Compound & Space group & System & Functional & Remark & Substitution energy E_sub [eV] \\
\hline
CaIn6Sn & P4/mmm & Cd substituting for In (site 1 of 2), 1 in 24 & N12 & - & 0.14 \\
ordered RhGa₀.₂₅Al₀.₇₅ & P4/mmm, #123 & ruthenium substitutional on rhodium, site fraction 1/16 & rMS-RPBEl & doubtful: it includes the strain energy of another functional's geometry & 0.33 \\
Zn₄NiRh₃ & P4/mmm, #123 & gold substitutional on nickel, site fraction 1/4 & TM & doubtful: it includes the strain energy of another functional's geometry & 0.07 \\
τ-AlMn & P4/mmm, #123 & iridium substitutional on manganese, site fraction 1/16 & LDA & doubtful: it includes the strain energy of another functional's geometry & -1.27 \\
BaPdAuGe2 & Cmme & Sr substituting for Ba, 1 in 6 & HSE06 & - & -0.05 \\
Zn₃PtCa₃ & P1̄, #2 & silver substitutional on platinum, site fraction 1/4 & HSE06 & doubtful: it includes the strain energy of another functional's geometry & 1.82 \\
ordered YTe₀.₅Se₀.₅ & R3m, #160 & chlorine substitutional on selenium, site fraction 1/7 & PBEsol & - & 1.31 \\
δ′-NbN & P6₃/mmc, #194 & hafnium substitutional on niobium, site fraction 1/18 & OFR2 & doubtful: it includes the strain energy of another functional's geometry & -1.07 \\
cubic diamond (C) & - & nickel on a lattice site, site fraction 1/54 & PBEsol & doubtful & 7.36 \\
Cu₂Ni₇La₃ & C2/m, #12 & cobalt substitutional on nickel (6-fold site), site fraction 1/21 & r2SCAN+rVV10 & doubtful: it includes the strain energy of another functional's geometry & 0.71 \\
Al₄In₂As₃Sb₃ & P3m1, #156 & bismuth substitutional on antimony (site 3 of 3), site fraction 1/12 & LDA & doubtful: it includes the strain energy of another functional's geometry & 0.51 \\
GaSn₂CuO₄ & C2/m, #12 & fluorine substitutional on oxygen (next to 1 Ga and 3 Sn), site fraction 1/16 & HSE06 & doubtful: it includes the strain energy of another functional's geometry & 0.37 \\
CuSbS & Pnma & Nb substituting for Sb, 1 in 8 & PBEsol & doubtful & 1.22 \\
HCuOF & P2₁/c, #14 & zinc substitutional on copper, site fraction 1/8 & HSE06 & - & -1.67 \\
Pd₆BaSi₄ & P6̄m2, #187 & indium substitutional on silicon (8-fold site), site fraction 1/12 & optB88-vdW & doubtful: it includes the strain energy of another functional's geometry & 0.19 \\
InIr₂Zr & P4/mmm, #123 & yttrium substitutional on zirconium, site fraction 1/8 & r2SCAN & - & -0.08 \\